Computed values

Within r2SCAN + SOC, H$_3$PO$_4$ (#14) is found to have a VB spin splitting of 0.00 meV, a valence-band linear Rashba/Dresselhaus spin-splitting coefficient of 0.00 eV Å, a conduction-band spin splitting Δ$_c$ of 0.00 meV and a CB spin-splitting coefficient α of 0.00 eV Å. ordered Rb$_{0.5}$Na$_{2.5}$P (#71) was studied in r2SCAN + SOC, where its VB spin splitting equals 0.00 meV, its valence-band linear Rashba/Dresselhaus spin-splitting coefficient equals 0.00 eV Å, its conduction-band spin splitting Δ$_c$ equals 0.00 meV and its CB spin-splitting coefficient α equals 0.00 eV Å. Within r2SCAN + SOC, C11H11Br2N2Sb (P21/m) is found to have a VB spin splitting of 0.00 meV, a valence-band linear Rashba/Dresselhaus spin-splitting coefficient of 0.00 eV Å, a conduction-band spin splitting Δ$_c$ of 0.00 meV and a CB spin-splitting coefficient α of 0.00 eV Å. C$_{15}$H$_{12}$Br$_2$N$_2$ (#2) was studied in r2SCAN + SOC, where its VB spin splitting equals 0.00 meV, its valence-band linear Rashba/Dresselhaus spin-splitting coefficient equals 0.00 eV Å, its conduction-band spin splitting Δ$_c$ equals 0.00 meV and its CB spin-splitting coefficient α equals 0.00 eV Å.